At the OFR2 level, Be5Cu [F-43m] (on the lattice of Be5Pd) shows a density of states within about 0.2 eV of the Fermi level of 0.163 states/eV per atom.

According to HISS, YCuP [No. 187] has a density of states within about 0.2 eV of the Fermi level of 0.350 states/eV per atom, a mean Fermi velocity of 5.620 10⁵ m/s, a shear modulus (Hill average) of 81.43 GPa, a Young's modulus (Hill average) of 198.1 GPa, an elastic constant C11 of 249.6 GPa and an elastic constant C12 of 87.19 GPa.

At the rMS-RPBEl level, TaW4Mo [No. 164] shows a density of states within about 0.2 eV of the Fermi level of 0.373 states/eV per atom.

At the r2SCAN+SOC level, Zn4OTe3 [P-43m] (+3% biaxial strain in the (001) plane, other dimensions held) shows a density of states within about 0.2 eV of the Fermi level of 0.149 states/eV per atom, an energy relative to the unstrained cell of 16.44 meV/atom and a mean in-plane stress, positive in tension of 3.535 GPa.